Computed values

According to HSE12s, monoclinic Pb3S2Se(010) (P2_1/m) (slab thickness = 8.4 Å) has an electron affinity of 3.10 eV.